Simulation summary

1. Cs9In5Pt3 (P-6m2, No. 187), wavelength: 633, thickness: 10: r2SCAN smallest principal plasma frequency ħω_p 0.87 eV, Ep,mid/Ep,max of the three principal plasma energies 1, photon-energy span of the optically clear window above the lowest-lying plasmon mode 0.00 eV, reflectivity at 633 nm 35 %, plasmonic quality factor −ε1/ε2 at 633 nm 0.14, CIELAB lightness 63
2. Sc3Se4 (Cmmm, No. 65): r²SCAN+rVV10 smallest principal plasma frequency ħω_p 3.21 eV, Ep,mid/Ep,max of the three principal plasma energies 0.98, total solar absorptance of a smooth, flat surface 68 %, luminous transmittance in daylight (10 nm film) 65 %, plasmonic quality factor −ε1/ε2 at 633 nm 0.00, reflectivity at 633 nm 21 %
3. Au2InLi4Sn (R3m, No. 160): r2SCAN smallest principal plasma frequency ħω_p 6.16 eV, Ep,mid/Ep,max of the three principal plasma energies 1, total solar absorptance of a smooth, flat surface 24 %, luminous transmittance in daylight (10 nm film) 69 %, plasmonic quality factor −ε1/ε2 at 633 nm 3.59, reflectivity at 633 nm 86 %
4. Li5O16Ti8 (P-42m, No. 111), wavelength: 555, thickness: 200: r2SCAN smallest principal plasma frequency ħω_p 0.76 eV, Ep,mid/Ep,max of the three principal plasma energies 1, photon-energy span of the optically clear window above the lowest-lying plasmon mode 1.99 eV, reflectivity at 555 nm 13 %, plasmonic quality factor −ε1/ε2 at 555 nm 0.00, CIELAB lightness 44
5. Sc7Se8 (Fm-3m, No. 225): r2SCAN smallest principal plasma frequency ħω_p 4.21 eV, Ep,mid/Ep,max of the three principal plasma energies 1, total solar absorptance of a smooth, flat surface 53 %, luminous transmittance in daylight (10 nm film) 88 %, plasmonic quality factor −ε1/ε2 at 633 nm 0.00, reflectivity at 633 nm 11 %
6. Cu4Se3S (P63/mmc), wavelength: 1064, thickness: 10: r²SCAN+rVV10 smallest principal plasma frequency ħω_p 1.53 eV, Ep,mid/Ep,max of the three principal plasma energies 1, photon-energy span of the optically clear window above the lowest-lying plasmon mode 0.00 eV, reflectivity at 1064 nm 65 %, plasmonic quality factor −ε1/ε2 at 1064 nm 0.22, CIELAB lightness 61
7. Hf3MgN4 (Pm-3m, No. 221): r2SCAN smallest principal plasma frequency ħω_p 6.70 eV, Ep,mid/Ep,max of the three principal plasma energies 1, total solar absorptance of a smooth, flat surface 31 %, luminous transmittance in daylight (10 nm film) 69 %, plasmonic quality factor −ε1/ε2 at 633 nm 0.92, reflectivity at 633 nm 52 %
8. GeH2K2 (P-1, No. 2): r2SCAN smallest principal plasma frequency ħω_p 0.38 eV, Ep,mid/Ep,max of the three principal plasma energies 0.95, total solar absorptance of a smooth, flat surface 62 %, luminous transmittance in daylight (200 nm film) 15 %, plasmonic quality factor −ε1/ε2 at 555 nm 0.00, reflectivity at 555 nm 6 %
9. NO2Ti2 (C2/c, No. 15): r2SCAN smallest principal plasma frequency ħω_p 1.95 eV, Ep,mid/Ep,max of the three principal plasma energies 0.74, total solar absorptance of a smooth, flat surface 69 %, luminous transmittance in daylight (200 nm film) 5 %, plasmonic quality factor −ε1/ε2 at 555 nm 0.00, reflectivity at 555 nm 17 %
10. K5O2Sr2 (P4/mmm, No. 123), wavelength: 633, thickness: 10: r2SCAN smallest principal plasma frequency ħω_p 0.52 eV, Ep,mid/Ep,max of the three principal plasma energies 1, reflectivity at 633 nm 91 %, plasmonic quality factor −ε1/ε2 at 633 nm 10.00, CIELAB lightness 94, a* -5
11. B5CSr (P4mm, No. 99): r2SCAN smallest principal plasma frequency ħω_p 4.96 eV, Ep,mid/Ep,max of the three principal plasma energies 1, total solar absorptance of a smooth, flat surface 35 %, luminous transmittance in daylight (10 nm film) 92 %, plasmonic quality factor −ε1/ε2 at 633 nm 3.02, reflectivity at 633 nm 75 %
12. Ir2Ni2Rh (C2/m, No. 12), wavelength: 633, thickness: 10: r2SCAN smallest principal plasma frequency ħω_p 3.63 eV, Ep,mid/Ep,max of the three principal plasma energies 0.94, reflectivity at 633 nm 77 %, plasmonic quality factor −ε1/ε2 at 633 nm 0.76, CIELAB lightness 90, a* -1
13. Ba7Bi8O24 (I-4, No. 82): r2SCAN smallest principal plasma frequency ħω_p 2.42 eV, Ep,mid/Ep,max of the three principal plasma energies 1, total solar absorptance of a smooth, flat surface 67 %, luminous transmittance in daylight (10 nm film) 85 %, plasmonic quality factor −ε1/ε2 at 633 nm 0.00, reflectivity at 633 nm 6 %
14. Cs2ORb4 (I4/mmm, No. 139): r2SCAN smallest principal plasma frequency ħω_p 2.11 eV, Ep,mid/Ep,max of the three principal plasma energies 0.83, total solar absorptance of a smooth, flat surface 44 %, luminous transmittance in daylight (10 nm film) 91 %, plasmonic quality factor −ε1/ε2 at 633 nm 1.06, reflectivity at 633 nm 47 %
15. Ba5CsNb2O18Ta4 (P4/mmm, No. 123): r2SCAN smallest principal plasma frequency ħω_p 2.83 eV, Ep,mid/Ep,max of the three principal plasma energies 1, total solar absorptance of a smooth, flat surface 41 %, luminous transmittance in daylight (10 nm film) 97 %, plasmonic quality factor −ε1/ε2 at 633 nm 2.29, reflectivity at 633 nm 66 %
16. N2Na2Ta (R-3m, No. 166): r²SCAN+rVV10 smallest principal plasma frequency ħω_p 1.04 eV, Ep,mid/Ep,max of the three principal plasma energies 1, total solar absorptance of a smooth, flat surface 67 %, luminous transmittance in daylight (10 nm film) 72 %, plasmonic quality factor −ε1/ε2 at 1064 nm 0.71, reflectivity at 1064 nm 54 %
17. In2SnTa2O6 (C2/m): r²SCAN+rVV10 smallest principal plasma frequency ħω_p 0.40 eV, Ep,mid/Ep,max of the three principal plasma energies 0.98, total solar absorptance of a smooth, flat surface 37 %, luminous transmittance in daylight (10 nm film) 74 %, plasmonic quality factor −ε1/ε2 at 633 nm 1.94, reflectivity at 633 nm 63 %
18. KO3W (Pm-3m, No. 221): r2SCAN smallest principal plasma frequency ħω_p 5.32 eV, Ep,mid/Ep,max of the three principal plasma energies 1, total solar absorptance of a smooth, flat surface 26 %, luminous transmittance in daylight (10 nm film) 95 %, plasmonic quality factor −ε1/ε2 at 633 nm 7.78, reflectivity at 633 nm 90 %
19. TaNb2N4 (I4/mmm), wavelength: 633, thickness: 10: PBEsol smallest principal plasma frequency ħω_p 3.47 eV, Ep,mid/Ep,max of the three principal plasma energies 1, reflectivity at 633 nm 61 %, plasmonic quality factor −ε1/ε2 at 633 nm 0.71, CIELAB lightness 73, a* 9
20. Be2PdRh (Fm-3m, No. 225), wavelength: 633, thickness: 10: PBEsol smallest principal plasma frequency ħω_p 6.75 eV, Ep,mid/Ep,max of the three principal plasma energies 1, reflectivity at 633 nm 56 %, plasmonic quality factor −ε1/ε2 at 633 nm 0.15, CIELAB lightness 78, a* 1
21. Bi4Ga4In6O21Sc2 (Cm, No. 8), wavelength: 633, thickness: 10: r2SCAN smallest principal plasma frequency ħω_p 0.06 eV, Ep,mid/Ep,max of the three principal plasma energies 0.99, photon-energy span of the optically clear window above the lowest-lying plasmon mode 0.20 eV, reflectivity at 633 nm 8 %, plasmonic quality factor −ε1/ε2 at 633 nm 0.00, CIELAB lightness 46
22. Hf4MgS8 (F-43m, No. 216): r²SCAN+rVV10 smallest principal plasma frequency ħω_p 2.91 eV, Ep,mid/Ep,max of the three principal plasma energies 1, total solar absorptance of a smooth, flat surface 72 %, luminous transmittance in daylight (200 nm film) 37 %, plasmonic quality factor −ε1/ε2 at 555 nm 0.00, reflectivity at 555 nm 18 %
23. Ge13Y5 (Cmme, No. 67), wavelength: 633, thickness: 10: r2SCAN smallest principal plasma frequency ħω_p 1.40 eV, Ep,mid/Ep,max of the three principal plasma energies 0.95, reflectivity at 633 nm 61 %, plasmonic quality factor −ε1/ε2 at 633 nm 0.28, CIELAB lightness 81, a* 1
24. cubic O3SrV (Pm-3m, No. 221): r2SCAN smallest principal plasma frequency ħω_p 3.26 eV, Ep,mid/Ep,max of the three principal plasma energies 1, total solar absorptance of a smooth, flat surface 67 %, luminous transmittance in daylight (200 nm film) 52 %, plasmonic quality factor −ε1/ε2 at 555 nm 0.00, reflectivity at 555 nm 15 %
25. HfMg2N6Zr3 (P-1, No. 2): r2SCAN smallest principal plasma frequency ħω_p 4.04 eV, Ep,mid/Ep,max of the three principal plasma energies 0.95, total solar absorptance of a smooth, flat surface 47 %, luminous transmittance in daylight (200 nm film) 7 %, plasmonic quality factor −ε1/ε2 at 555 nm 0.00, reflectivity at 555 nm 10 %
26. Cu37Ga9Si6 (R3m), wavelength: 633, thickness: 10: PBEsol smallest principal plasma frequency ħω_p 3.25 eV, Ep,mid/Ep,max of the three principal plasma energies 0.98, reflectivity at 633 nm 70 %, plasmonic quality factor −ε1/ε2 at 633 nm 0.56, CIELAB lightness 86, a* 0.00
27. MgO12Sn6 (R-3, No. 148): r2SCAN smallest principal plasma frequency ħω_p 2.32 eV, Ep,mid/Ep,max of the three principal plasma energies 1, total solar absorptance of a smooth, flat surface 68 %, luminous transmittance in daylight (10 nm film) 96 %, plasmonic quality factor −ε1/ε2 at 633 nm 0.00, reflectivity at 633 nm 4 %
28. Ba4Bi3CdO12 (R-3c, No. 167), wavelength: 555, thickness: 200: r2SCAN smallest principal plasma frequency ħω_p 2.40 eV, Ep,mid/Ep,max of the three principal plasma energies 0.96, photon-energy span of the optically clear window above the lowest-lying plasmon mode 0.95 eV, reflectivity at 555 nm 18 %, plasmonic quality factor −ε1/ε2 at 555 nm 0.00, CIELAB lightness 48
29. Mn3SbTe2 (Cm, No. 8), wavelength: 633, thickness: 10: r2SCAN smallest principal plasma frequency ħω_p 0.14 eV, Ep,mid/Ep,max of the three principal plasma energies 0.54, reflectivity at 633 nm 28 %, plasmonic quality factor −ε1/ε2 at 633 nm 0.00, CIELAB lightness 60, a* 2
30. Ge3La2Se5Te5 (Pmn2_1, No. 31), wavelength: 633, thickness: 10: r2SCAN smallest principal plasma frequency ħω_p 0.03 eV, Ep,mid/Ep,max of the three principal plasma energies 0.90, reflectivity at 633 nm 34 %, plasmonic quality factor −ε1/ε2 at 633 nm 0.00, CIELAB lightness 66, a* 0.00
31. Ac2OTe4 (Amm2, No. 38): r2SCAN smallest principal plasma frequency ħω_p 0.01 eV, Ep,mid/Ep,max of the three principal plasma energies 1, total solar absorptance of a smooth, flat surface 41 %, luminous transmittance in daylight (10 nm film) 87 %, plasmonic quality factor −ε1/ε2 at 633 nm 1.80, reflectivity at 633 nm 66 %
32. NaO9Sr2Ta3 (P-3c1, No. 165): r2SCAN smallest principal plasma frequency ħω_p 3.84 eV, Ep,mid/Ep,max of the three principal plasma energies 1, total solar absorptance of a smooth, flat surface 39 %, luminous transmittance in daylight (10 nm film) 97 %, plasmonic quality factor −ε1/ε2 at 633 nm 3.05, reflectivity at 633 nm 73 %